Crystal, Case, Method, Remark, min. principal dielectric constant (static), Middle eigenvalue of the static dielectric tensor, Largest principal zero-frequency dielectric constant
perovskite-structured SrSnO3, "(110)-oriented film under 0% biaxial strain, Pnma phase, pseudocubic axes with a ≤ b, single domain, constant strain, T = 0 K", r²SCAN+rVV10 with PBEsol's Born charges and ε∞, not checked against measurements; functionals give different space groups, 14.7, 16.3, 17.1
rutile TiO2 with 1 Be for Ti and 1 O vacancy in 8 formula units, "lowest arrangement found, stress-free, space group P1, the ideal rutile cell's axes a ≤ b, single domain at 0 K and fixed strain", r²SCAN+rVV10 with PBEsol's Born charges and ε∞, "this method missed its lab check; the cell is polar, so this may be a frozen ferroelectric's response; undoped rutile TiO2 comes out much too soft", 39.3, 49.7, 57.2
rutile-type TiO2 with 2 substitutional Y on the Ti sublattice and 1 vacancy on the O sublattice per 16-formula-unit cell, "minimum-energy configuration among those tried, relaxed to σ = 0, SG P1, ideal rutile axes a ≤ b, one domain, 0 K, constant strain", r²SCAN+rVV10 with PBEsol's Born charges and ε∞, "this method missed its lab check; the rutile cell is partly reconstructed; the rutile cell can't hold a distortion that may lower it; the cell is polar, so this may be a frozen ferroelectric's response; undoped rutile TiO2 comes out much too soft", 35.4, 81.0, 138
rutile-type TiO2 with 2 In and 2 Sb substituted on the Ti sublattice per 8-formula-unit cell, "lowest arrangement found, stress-free, space group Cmmm, the ideal rutile cell's axes a ≤ b, single domain at 0 K and fixed strain", DFT (LDA), the same calculation in r2SCAN+rVV10 missed its lab check; a very soft mode makes the permittivity uncertain along one axis; functionals disagree over twofold along one direction; functionals disagree on whether it's polar; undoped rutile TiO2 comes out much too soft, 20.1, 26.5, 2410
perovskite-type SrTiO3 in which lanthanum replaces 1 of the strontium atoms and aluminum replaces 1 of the titanium atoms in 4 formula units, "lowest arrangement found, (001) film clamped to the lattice of SrMoO3, space group P1, pseudocubic axes a ≤ b, single domain at 0 K and fixed strain", DFT (LDA), "the same calculation in r2SCAN+rVV10 missed its lab check; for one orientation of the dopants; the cell is polar, so this may be a frozen ferroelectric's response; omits the quantum motion that keeps real SrTiO3 non-polar", 46.1, 121, 178
perovskite SrTiO3 with 2 Sc substituting for Ti and 1 O vacancy per 4 formula units, "lowest-energy configuration found, relaxed at zero stress, space group Cm, pseudocubic axes a ≤ b ≤ c, single domain, clamped, 0 K", r²SCAN+rVV10 with PBEsol's Born charges and ε∞, this method missed its lab check; omits the quantum motion that keeps real SrTiO3 non-polar, 25.4, 28.3, 29.0
rutile-type TiO2 with 1 Sr and 2 Ta substituted on the Ti sublattice per 8-formula-unit cell, "most stable arrangement identified, unstressed, Cm (No. 8), ideal rutile frame with a ≤ b, mechanically clamped monodomain at 0 K", DFT (LDA), "the same calculation in r2SCAN+rVV10 missed its lab check; the cell is polar, so this may be a frozen ferroelectric's response; undoped rutile TiO2 comes out much too soft", 19.1, 45.1, 65.9
"SrTiO3/LaScO3 superlattice (perovskite structure, (111) orientation)", "2 and 2 cation planes in turn, stress-free, space group P1, pseudocubic axes a ≤ b ≤ c, single domain at 0 K and fixed strain", r²SCAN+rVV10 with PBEsol's Born charges and ε∞, "this method missed its lab check; the cell is polar, so this may be a frozen ferroelectric's response; omits the quantum motion that keeps real SrTiO3 non-polar", 43.8, 49.0, 52.0
rutile-type TiO2 with 2 substitutional Al on the Ti sublattice and 1 vacancy on the O sublattice per 16-formula-unit cell, "P1 configuration, lowest in energy of those found, (101) film with biaxial strain η = +2%, ideal rutile setting, single domain at T = 0 K and constant strain", r²SCAN+rVV10 with PBEsol's Born charges and ε∞, "this method missed its lab check; the rutile cell can't hold a distortion that may lower it; for one orientation of the dopants; the cell is polar, so this may be a frozen ferroelectric's response; undoped rutile TiO2 comes out much too soft", 78.4, 81.9, 194
perovskite BaTiO3:Hf (3 Hf_Ti per 8 f.u.), "one quasi-random cell, stress-free, space group Cm, pseudocubic axes a ≤ b ≤ c, single domain at 0 K and fixed strain", r²SCAN+rVV10 with PBEsol's Born charges and ε∞, "this method missed its lab check; the cell is polar, so this may be a frozen ferroelectric's response", 35.2, 43.3, 44.3
perovskite SrTiO3 with 1 Zr for Ti in 4 formula units, "(001) film at 0% biaxial strain, space group P1, pseudocubic axes a ≤ b, single domain at 0 K and fixed strain", DFT-PBEsol, "the same calculation in r2SCAN+rVV10 missed its lab check; for one orientation of the dopants; the cell is polar, so this may be a frozen ferroelectric's response; omits the quantum motion that keeps real SrTiO3 non-polar", 50.5, 74.1, 90.3
"TiO2 (anatase, 8 f.u.) with Zn on 1 of the Ti sites and 2 H in interstitial positions", "stress-free P1 cell, most stable atomic arrangement found, axes from the ideal anatase lattice (a ≤ b), evaluated for a single domain at 0 K with strain clamped", r²SCAN+rVV10 with PBEsol's Born charges and ε∞, "this method missed its lab check; the cell is polar, so this may be a frozen ferroelectric's response", 22.7, 67.9, 75.1